Calculated properties

With HSE06, we obtain for F incorporated on the O sublattice (F_O) in ceria (cerium dioxide) (remark: r2SCAN misplaces the host's 4f levels; the host's gap may be too narrow; this method missed its lab check) a (+1/0) defect level above the top of the valence band of 2.99 eV and a (+1/0) defect level below the bottom of the conduction band of 0.64 eV.
Calculations on Sb incorporated on the N sublattice (Sb_N) in w-aluminum nitride (charge 0, atom: N with 5 Al at 1.93 to 2.40 Å, 4.8 Å from the defect) with r2SCAN ΔSCF (remark: such values missed their lab check) yield an EB(N 1s) − EB(N 1s, perfect crystal) of 0.43 eV, an initial-state N 1s binding-energy shift with respect to the pristine crystal of 0.57 eV and a core-hole screening component of the nitrogen 1s XPS chemical shift vs. the defect-free crystal of -0.14 eV.
With RPBE//rev-vdW-DF2, we obtain for CH₃CH₂O(ads) → CH₃CHO(ads) + H(ads) on the Co(0001) surface a reaction barrier measured from the adsorbed reactant of 1.04 eV.
With r²SCAN, we obtain for an O atom (bonded to 2 Hf at 2.18 to 2.22 Å and 2 Mo at 2.19 to 2.25 Å; 1.7 Å into the monoclinic HfO2(010) from the electrode's outer plane) in a stack of monoclinic HfO2(010) between Mo(110) electrodes with 5.6 more O per nm² (remark: one small model of the interface) a Bader partial charge q of oxygen (ground state) of -1.32 e and an on-site electron population difference, core-hole state minus ground state, in bands within ~1 eV of EF of -0.01.
With ωB97M-V/SMD//B3LYP-D4, we obtain for the aqueous cleavage of the Si-N bond of Si(NH2)2(OH)-N(SiH3)2 (a cluster model of silicon nitride) by water (3 further explicit waters, in pure water, associative path) (remark: this method missed its lab check) a G_rel of the reactant complex (RC) at 25 °C, with the infinitely separated reactants set to zero of 14.1 kJ/mol, a first transition-state Gibbs energy referenced to infinitely separated reactants (silicon–oxygen bond formation and 2 hydrogen transfers, 25 °C) of 60.3 kJ/mol, a Gibbs free energy of the intermediate (adduct) relative to the separated reactants at 25 °C of 6.5 kJ/mol, a free energy of the second transition state (Si–N bond breaking and 2 hydrogen transfers) with respect to the isolated reactants at 25 °C of 58.8 kJ/mol and a Gibbs energy ΔG of the post-reactive complex relative to the reactants at infinite separation (25 °C) of -38.7 kJ/mol.
With LC-ωPBE, we obtain for an N dangling bond (backed by two Si) near the interface of Si₃N₄ on the polar faces of Al₀.₂₅Ga₀.₇₅N (3.3 Å into the amorphous Si3N4 from interface 2, the N face, (000-1), of Al0.25Ga0.75N against Si3N4, total charge 0, reaction: N• + H2 → N-H + H) (remark: one path at one site in one model; the released atom ends up bonded, not free; an end point may not be fully relaxed; more than one step, with one saddle converged; the reactants have a lower arrangement; not checked against measurements) an Ea,fwd of 0.60 eV.
Calculations on the Ru(CO)₃⁺ + I + 2e⁻ channel in electron ionization of gaseous RuI(CO)₃ with ωB97M-V//ωB97X-D3(BJ) (remark: not checked against measurements) yield a thermochemical threshold at 0 K of 9.74 eV.
With HSE06 ΔSCF on r2SCAN+rVV10 geometries, we obtain for a surface Ti atom (bonded to 5 O, and to O of the adsorbate; 1.6 Å below the adsorbate-free surface's top heavy atom) beside intact adsorbed iPrOH on hydroxylated (001) face of anatase-phase TiO₂ bearing 4.7 terminal OH groups per square nanometer (areal coverage of 0.78 per square nanometer) (remark: the real surface's full reconstruction is left out; less sure for a transition metal in a compound) a Ti 2p3/2 BE shift from the substrate signal of -0.03 eV.
With r²SCAN, we obtain for wurtzite AlN co-doped with Ca (16.7% of cation sites) and Ti (16.7% of cation sites) ((0001) film, equibiaxial strain +3%, one SQS realization, cell contents Al₃₂Ca₈Ti₈N₄₈) (remark: not checked against measurements) a clamped static relative permittivity perpendicular to the c axis of 10.94 and a κ33 (static, fixed strain) of 13.37.
With r2SCAN-D4/SMD//B3LYP-D4, we obtain for the aqueous cleavage of the Si-N bond of Si(CH3)3-NHSiH3 (a cluster model of SiCN) by water (helped by H3PO4) (3 further explicit waters, etchant at 1 mol/L, an alternative to the lowest path found, associative path) (remark: this method missed its lab check; ωB97M-V's Si-N barriers are far below those from measured etch rates) a largest free energy barrier at 25 °C measured from the reactants or any preceding minimum of 54.0 kJ/mol.
With PBE0-D3(BJ)//ωB97X-D3(BJ), we obtain for gaseous TiCpBr3 (name: tribromo(cyclopentadienyl)titanium) (remark: not checked against measurements) a vertical ionisation energy (VIE) of 9.08 eV, an adiabatic ionization energy (AIE) of 9.11 eV, an electron affinity at the fixed neutral geometry of 1.90 eV, an electron affinity E(optimized neutral) − E(optimized anion) of 2.35 eV and a vertical photodetachment energy of the anion of 2.59 eV.
Calculations on Ge:B (Fd-3m, 3.12 at.% substitutional, N_B = 1.4×10²¹ cm⁻³) (periodic array of neutral dopants, at the undoped r2SCAN lattice, conduction band edge taken at L) with r²SCAN (remark: the same calculation in HSE06 missed its lab check) yield a relative change in the optical effective mass due to spin-orbit coupling for the undoped host at the same hole density in the rigid-band approximation of 9 %.
With B3LYP-D4/C-PCM with no outer waters, we obtain for the [Ce(HO₂)₂(OH)(H₂O)₄] species in an aqueous medium (roughly square antiprismatic, doublet, ligand bound by 2 O and 1 OH, protonated at O and coordinated O; ligand, in any protonation state: peroxide) a length of the O–H bond to the most positive H atom of 0.970 Å, a zero-point energy of 361.8 kJ/mol and a co-ordination number of the cerium centre of 8.
With r2SCAN+rVV10, we obtain for the reaction Ru(tmm)(CO)3 → Ru(tmm)(CO)2* + CO* (Ru(tmm)(CO)3 = tricarbonyl(trimethylenemethane)ruthenium) at a full inhibitor layer of pyridine (bound by pyridine → C5H4N* + ½ H2; 4.5 per nm²) on bare TiN(100) (1.78 nm² cell) (remark: not checked against measurements) a reaction energy with the products still adsorbed, referenced to the separated reactants of 1.05 eV.
Calculations on interstitial N at the metastable form of the coincidence interface of C54 TiSi2(001) with N-terminated TiN(111) (solute density one per 1.38 nm², 7:19 coincidence cell, 4.2° rotation, TiN strained by -3.1% and -3.6%, cell setting with a shortest and c longest) with RPBE (remark: the same calculation in r2SCAN missed its lab check; an idealized interface, with no sites tried inside the TiN; the clean interface may be only metastable; the fracture surfaces are metastable; the host has moments that may be an artifact; the conductor would break within itself first) yield a Rice-Wang ΔW_sep per solute, solute retained on the cleaved TiN surface (< 0 embrittling) of 0.47 eV.
Calculations on solid C2H8Br2Si2 (SMILES Br[SiH2]CC[SiH2]Br) (molecular crystal, space group Pbca, 4 formula units per primitive cell) with rev-vdW-DF2 yield a ρ of 2.105 g cm⁻³, a smallest unit cell dimension of 7.957 Å, a median(a, b, c) of 9.875 Å, a greatest of the three unit-cell edge lengths of 9.960 Å and a wavenumber of the softest optical mode at Γ of 27 cm⁻¹.
Calculations on the band of the umbrella of CH3 bonded to O (3 modes per cell) at the reacting site after the step O-H* + Hf(OMe)4 → O-Hf(OMe)3* + MeOH on hydroxylated α-Al2O3(0001), with 15.3 bridging OH per nm² (1.4 nm² cell) with rev-vdW-DF2 (remark: such values missed their lab check in r2SCAN+rVV10; the product may have lower forms) yield a mean harmonic wavenumber weighted by IR intensity of 1416 cm⁻¹.
With HSE06 on r2SCAN geometries, we obtain for an O atom (bonded to 1 In and 3 Zn; 3.11 Å from the defect) at interstitial H (charge -1; as a hydroxyl; nearest metals Zn at 2.5 Å, Ga at 2.6 Å, Ga at 2.6 Å, Zn at 2.7 Å and In at 3.0 Å) in InGaZnO₄ with an amorphous structure (remark: such values missed their lab check; a learned potential made the glass; it may ionize in a larger cell; metals trap two of the electrons, and in HSE06 such forms are almost never as stable as charge +1; includes a lasting rearrangement of the glass) a ¹⁷O quadrupole coupling C_Q (eQV_zz/h) of 1.23 MHz.
Calculations on gaseous HOCO⁻ (singlet, anion of: hydroxyformyl radical) with ωB97X-D3(BJ) yield an oxygen–hydrogen bond length of 0.977 Å, a minimum bond length d_min(C–O) of 1.228 Å and a largest carbon–oxygen bond length of 1.447 Å.
With ωB97M-V//ωB97X-D3(BJ), we obtain for the gas-phase dissociation GeHEt3 → GeEt3 + H (remark: not checked against measurements) a dissociation energy at 0 K of 3.60 eV.
With r2SCAN+rVV10//rev-vdW-DF2, we obtain for CH₂CHCCH₂ on Rh(111) (remark: the same calculation in rev-vdW-DF2 missed its lab check; the slab's lower magnetic state isn't used) a formation energy (reference species: CH₄(g), H₂(g)) of 3.19 eV.
Calculations on Ga incorporated on the Hf sublattice (Ga_Hf) in ordered Hf₀.₅Zr₀.₅O₂ (Pc) (μ_tot(q = +1) = 2 μB, μ_tot(q = 0) = 1 μB, q = +1 in a metastable atomic configuration) with HISS (remark: the same atoms are lower as another defect; the host itself traps this carrier about as well; this method missed its lab check) yield a (+1/0) defect level above the top of the valence band of 0.97 eV and a (+1/0) defect level below the bottom of the conduction band of 5.52 eV.
With scalar-relativistic Hartree-Fock, we obtain for a two-atom system of uncharged Fe and Pt in free space (lowest electronic state found, unrestricted calculation) (remark: unlike r2SCAN's) a number of excess majority-spin electrons at a distance of 0.45 Å of 2, a number of excess majority-spin electrons at a distance of 1.3 Å of 4, a number of excess majority-spin electrons at a distance of 1.6 Å of 6 and a number of excess majority-spin electrons at a distance of 1.8 Å of 6.
Calculations on the reaction Ru(tmm)(CO)3 → Ru(tmm)(CO)2* + CO (Ru(tmm)(CO)3 = tricarbonyl(trimethylenemethane)ruthenium) on β-Si₃N₄(0001) with 6.0 OH/nm² and 6.0 NH/nm² (slab cell with a surface area of 1.50 nm²) with r2SCAN+rVV10 (remark: the slab has a lower form) yield a d_Ru-O (new bond, product state) of 2.23 Å.
Calculations on the reaction O-H* + HfCl4 → O-HfCl3* + HCl on hydroxylated m-ZrO₂(1̄11) slab carrying 4.5 bridging OH per nm² (slab cell with a surface area of 1.33 nm²) with HSE06-D3(BJ)//r2SCAN+rVV10 (remark: not checked against measurements) yield a reaction energy with the products still adsorbed, referenced to the separated reactants of -2.86 eV, a reaction energy between isolated reactants and isolated products of -2.25 eV and a reaction energy for desorption of the gaseous product of 0.61 eV.
With ωB97M-V//r2SCAN+rVV10, we obtain for the reaction O-HfCl3* + tBuOH → O-HfCl2(OtBu)* + HCl (co-reactant's ligand exchange; following O-H* + HfCl4 → O-HfCl3* + HCl; the grafted Hf is bonded to one O and one OH of the surface) on α-cristobalite SiO2(101) with 4.9 single silanols per nm² (1.63 nm² cell) (remark: r2SCAN+rVV10 missed its lab check on barriers) an activation barrier from the adsorbed state of 0.99 eV, a transition-state energy relative to the separated reactants of -0.24 eV, a reverse barrier from the adsorbed products of 0.05 eV and an energetic span δE, max(Ej − Ei) with state j after state i, desorption included of 1.26 eV.
With r²SCAN, we obtain for Zn incorporated on the Si sublattice (Zn_Si) in zinc-blende Si₀.₅Ge₀.₅ (ordered phase of the alloy, minimum-energy defect configuration at each q) (remark: not checked against measurements) an elastic dipole P at charge -2, Fermi level at the valence band maximum, with Pij = P δij (positive for expansion of the host) of 1.4 eV.
Calculations on an O atom (bonded to H and C; donating an H bond to F) of intact adsorbed acetylacetone (enol) on fluorinated (1̄11) facet of m-HfO₂ (θ_F = 18.3 nm⁻²) (areal coverage of 0.76 per square nanometer) with PBEsol ΔSCF on r2SCAN+rVV10 geometries (remark: its lab check passed, but had no case like this; the surface is metastable, as it has a lower form; a bond of the surface opens) yield a binding energy Eb of the oxygen 1s level with respect to the vacuum level of the surface without adsorbates (calibrated to one measured line) of 540.80 eV and an O 1s BE shift from the substrate signal of 2.97 eV.
With scalar-relativistic r2SCAN, we obtain for a two-atom system of uncharged Ca and Mn in free space (lowest electronic state found, unrestricted calculation) a total spin squared ⟨S²⟩ at an interatomic distance of 0.2 Å of 0.75, a total spin squared ⟨S²⟩ at an interatomic distance of 0.25 Å of 0.75, a total spin squared ⟨S²⟩ at an interatomic distance of 0.3 Å of 0.77, a total spin squared ⟨S²⟩ at an interatomic distance of 0.35 Å of 0.77, a total spin squared ⟨S²⟩ at an interatomic distance of 0.4 Å of 0.77 and a total spin squared ⟨S²⟩ at an interatomic distance of 0.45 Å of 0.76.
With rev-vdW-DF2, we obtain for the reaction Ni(dmap)2* → Ni(CH3N(CH3)CH2C(CH3)O)(dmap)* + H* on Ni-terminated δ-Ni2Si(100) (axes b < a < c) (dmap: 1-dimethylamino-2-propoxide) (remark: the barrier may be too low, as DFT didn't follow the whole path) a r(C···H) of the scissile bond in the transition structure of 1.63 Å, a ν‡ (magnitude of the imaginary frequency, fixed slab) of 478 cm⁻¹, a q_ads(TS), net Bader charge of -0.06 e and a ΔZPE‡ (forward) of -0.21 eV.
Calculations on Pd2N (Pnnm) with r2SCAN+rVV10//rev-vdW-DF2 (remark: not checked against measurements; counts from a falsely ferromagnetic state of an element; has imaginary modes) yield a formation energy per atom of 0.58 eV per atom.
Calculations on planar-constrained hexagonal h-GaN with 8.33% of the cations replaced by Sr and 8.33% by Zr (cell and ions relaxed to zero stress, single Ga₄₀Sr₄Zr₄N₄₈ SQS cell) with r2SCAN+rVV10 yield a mean atomic charge of Ga from Bader analysis of 1.66 e, a mean atomic charge of Sr from Bader analysis of 1.42 e, a mean atomic charge of Zr from Bader analysis of 2.34 e and a mean atomic charge of N from Bader analysis of -1.70 e.